* Na at the bcc Mo Σ5 (210)[001] symmetric tilt GB, one segregated atom for every 0.89 nm² of boundary: RPBE (remark: the same calculation in r2SCAN missed its lab check) min E_seg vs. substitutional solute in bulk Mo (E_seg < 0: segregation favored) -1.01 eV